1. Co2HgAs2 [I4/mmm, No. 139], face: (0 0 1): r2SCAN Wulff shape elongation 1
2. Ti2BiO [Immm, No. 71]: r2SCAN Wulff shape elongation 1.34, surface area fraction of the dominant form on the equilibrium crystal shape 83 %
3. RbHf5N6 [P-3m1, No. 164]: r2SCAN Wulff shape elongation 1, Wulff shape flatness 4.82, surface area fraction of the dominant form on the equilibrium crystal shape 73 %, average surface energy γ_avg of the Wulff particle 0.78 J/m^2, ΔE_f (5 nm particle) -1.587 eV per atom, ECS sphericity 0.61
4. Sc2SbSe [Fd-3m, No. 227]: r2SCAN Wulff shape elongation 1, Wulff shape flatness 1, surface area fraction of the dominant form on the equilibrium crystal shape 100 %, average surface energy γ_avg of the Wulff particle 0.49 J/m^2, ΔE_f (5 nm particle) -1.354 eV per atom
5. BaLa8 [I4/mmm, No. 139]: r²SCAN+rVV10 Wulff shape elongation 1.05, Wulff shape flatness 1, surface area fraction of the dominant form on the equilibrium crystal shape 35 %, average surface energy γ_avg of the Wulff particle 0.79 J/m^2, ΔE_f (5 nm particle) 0.294 eV per atom, ECS sphericity 0.95
6. Ba3NiO5 [I4/mcm]: r2SCAN Wulff shape elongation 1.24, Wulff shape flatness 1, surface area fraction of the dominant form on the equilibrium crystal shape 63 %, average surface energy γ_avg of the Wulff particle 0.66 J/m^2, ΔE_f (5 nm particle) -2.149 eV per atom, ECS sphericity 0.92
7. SnTe5 [P2/m, No. 10]: r²SCAN+rVV10 Wulff shape elongation 1.05, Wulff shape flatness 1.21, surface area fraction of the dominant form on the equilibrium crystal shape 23 %, average surface energy γ_avg of the Wulff particle 0.30 J/m^2, ΔE_f (5 nm particle) 0.022 eV per atom, ECS sphericity 0.93
8. Na2Si7As6 [P21/m, No. 11]: r²SCAN+rVV10 Wulff shape elongation 2.11, Wulff shape flatness 1.86, surface area fraction of the dominant form on the equilibrium crystal shape 56 %, average surface energy γ_avg of the Wulff particle 0.44 J/m^2, ΔE_f (5 nm particle) -0.124 eV per atom, ECS sphericity 0.72
9. KHf2Se4 [P21/m, No. 11]: r²SCAN+rVV10 Wulff shape elongation 1.02, Wulff shape flatness 1.44, surface area fraction of the dominant form on the equilibrium crystal shape 34 %, average surface energy γ_avg of the Wulff particle 0.46 J/m^2, ΔE_f (5 nm particle) -1.469 eV per atom, ECS sphericity 0.87
10. 2H-NbS2 [P63/mmc]: r²SCAN+rVV10 Wulff shape elongation 1, Wulff shape flatness 4.29, surface area fraction of the dominant form on the equilibrium crystal shape 68 %, average surface energy γ_avg of the Wulff particle 0.42 J/m^2, ΔE_f (5 nm particle) -1.133 eV per atom, ECS sphericity 0.66
11. Sc3MoN4 [P2/c, No. 13]: r²SCAN+rVV10 Wulff shape elongation 1, Wulff shape flatness 1.04, surface area fraction of the dominant form on the equilibrium crystal shape 66 %, average surface energy γ_avg of the Wulff particle 1.71 J/m^2, ΔE_f (5 nm particle) -1.683 eV per atom, ECS sphericity 0.81
12. Hf2Zr7InC8Sb [P3m1]: r2SCAN Wulff shape elongation 1, Wulff shape flatness 5.55, surface area fraction of the dominant form on the equilibrium crystal shape 74 %, average surface energy γ_avg of the Wulff particle 0.93 J/m^2
13. Li2Ni2B [Pbam, No. 55]: r2SCAN Wulff shape elongation 1.03, Wulff shape flatness 1.85, surface area fraction of the dominant form on the equilibrium crystal shape 41 %, average surface energy γ_avg of the Wulff particle 1.40 J/m^2, ΔE_f (5 nm particle) -0.076 eV per atom, ECS sphericity 0.88
14. bismuth pyrotitanate [P212121, No. 19]: r2SCAN Wulff shape elongation 1.02, ΔE_f (5 nm particle) -2.333 eV per atom
15. Ta14AuS2 [R-3, No. 148]: r2SCAN Wulff shape elongation 1, Wulff shape flatness 1, surface area fraction of the dominant form on the equilibrium crystal shape 19 %, average surface energy γ_avg of the Wulff particle 2.48 J/m^2, ΔE_f (5 nm particle) 0.039 eV per atom, ECS sphericity 0.97
16. silver metagermanate [P212121, No. 19]: r2SCAN (remark: with most of the surface rearranged) Wulff shape elongation 1.05, Wulff shape flatness 1.39, surface area fraction of the dominant form on the equilibrium crystal shape 50 %, average surface energy γ_avg of the Wulff particle 0.66 J/m^2, ΔE_f (5 nm particle) -0.898 eV per atom, ECS sphericity 0.89
17. Ni5Pd3 [P4/mmm, No. 123]: r2SCAN Wulff shape elongation 1, Wulff shape flatness 1.11, average surface energy γ_avg of the Wulff particle 1.74 J/m^2, ΔE_f (5 nm particle) 0.209 eV per atom, ECS sphericity 0.93
18. V7S8 [P3121]: r2SCAN Wulff shape elongation 1.03, Wulff shape flatness 1, average surface energy γ_avg of the Wulff particle 1.02 J/m^2, ΔE_f (5 nm particle) -1.168 eV per atom, ECS sphericity 0.91
19. CsHf6Zr3N12 [P-31m, No. 162]: r2SCAN Wulff shape elongation 1, Wulff shape flatness 6.25, surface area fraction of the dominant form on the equilibrium crystal shape 75 %, average surface energy γ_avg of the Wulff particle 0.51 J/m^2, ΔE_f (5 nm particle) -1.535 eV per atom, ECS sphericity 0.56
20. Ni5Pt6 [P1]: r2SCAN Wulff shape elongation 1.03, Wulff shape flatness 1.01, average surface energy γ_avg of the Wulff particle 1.82 J/m^2, ΔE_f (5 nm particle) 0.120 eV per atom, ECS sphericity 0.91
21. KAl7Si2F30 [R-3]: r2SCAN (remark: with most of the surface rearranged) Wulff shape elongation 1, Wulff shape flatness 1.36, average surface energy γ_avg of the Wulff particle 0.64 J/m^2
22. CsBa2La4Al3Ti2Ta2O22 [P21/c]: r2SCAN Wulff shape elongation 1.04, Wulff shape flatness 3.97, surface area fraction of the dominant form on the equilibrium crystal shape 69 %, average surface energy γ_avg of the Wulff particle 0.58 J/m^2, ΔE_f (5 nm particle) -3.326 eV per atom, ECS sphericity 0.66
23. Y6Ge4SiTe [Pmmn]: r2SCAN Wulff shape elongation 1.08, Wulff shape flatness 3.9, surface area fraction of the dominant form on the equilibrium crystal shape 65 %, average surface energy γ_avg of the Wulff particle 0.44 J/m^2, ΔE_f (5 nm particle) -0.941 eV per atom, ECS sphericity 0.65
24. Cs2Ru8Ir4Al7Ge3Si2 [P4mm, No. 99]: r²SCAN+rVV10 Wulff shape elongation 1, Wulff shape flatness 3.59, surface area fraction of the dominant form on the equilibrium crystal shape 63 %, average surface energy γ_avg of the Wulff particle 1.01 J/m^2, ΔE_f (5 nm particle) -0.357 eV per atom, ECS sphericity 0.71
25. Hg4Te2SeS [I-42m]: r²SCAN+rVV10 Wulff shape elongation 1, Wulff shape flatness 1.19, surface area fraction of the dominant form on the equilibrium crystal shape 56 %, average surface energy γ_avg of the Wulff particle 0.26 J/m^2, ΔE_f (5 nm particle) -0.101 eV per atom, ECS sphericity 0.92
26. TaRu7 [P-6m2, No. 187]: r2SCAN Wulff shape elongation 1, Wulff shape flatness 1.04, surface area fraction of the dominant form on the equilibrium crystal shape 33 %, average surface energy γ_avg of the Wulff particle 2.89 J/m^2, ΔE_f (5 nm particle) 0.222 eV per atom, ECS sphericity 0.96
27. weberite-type Gd3NbO7 [Cmcm, No. 63]: r2SCAN Wulff shape elongation 1.19, Wulff shape flatness 1.08, surface area fraction of the dominant form on the equilibrium crystal shape 55 %, average surface energy γ_avg of the Wulff particle 1.01 J/m^2, ΔE_f (5 nm particle) -3.450 eV per atom, ECS sphericity 0.86
28. TaMoTe4 [Pmn21, No. 31]: r²SCAN+D4 Wulff shape elongation 1.01, Wulff shape flatness 2.97, surface area fraction of the dominant form on the equilibrium crystal shape 55 %, average surface energy γ_avg of the Wulff particle 0.37 J/m^2, ΔE_f (5 nm particle) -0.270 eV per atom, ECS sphericity 0.75
29. BaTb2O4 [Cmcm, No. 63]: r2SCAN Wulff shape elongation 1.19, Wulff shape flatness 1.04, surface area fraction of the dominant form on the equilibrium crystal shape 54 %, average surface energy γ_avg of the Wulff particle 0.91 J/m^2, ΔE_f (5 nm particle) -3.414 eV per atom, ECS sphericity 0.88
30. MnNiP [Pnma]: r2SCAN Wulff shape elongation 1.09, Wulff shape flatness 1.03, surface area fraction of the dominant form on the equilibrium crystal shape 39 %, average surface energy γ_avg of the Wulff particle 1.31 J/m^2, ΔE_f (5 nm particle) -0.516 eV per atom, ECS sphericity 0.94
31. Sc3SbO7 [C2221, No. 20]: r2SCAN Wulff shape elongation 1.16, Wulff shape flatness 1.12, surface area fraction of the dominant form on the equilibrium crystal shape 57 %, average surface energy γ_avg of the Wulff particle 1.10 J/m^2, ΔE_f (5 nm particle) -2.987 eV per atom, ECS sphericity 0.86
32. tantalum dioxyfluoride [R32, No. 155]: r2SCAN (remark: with most of the surface rearranged) Wulff shape elongation 1, Wulff shape flatness 1.09, average surface energy γ_avg of the Wulff particle 0.92 J/m^2, ΔE_f (5 nm particle) -3.145 eV per atom, ECS sphericity 0.95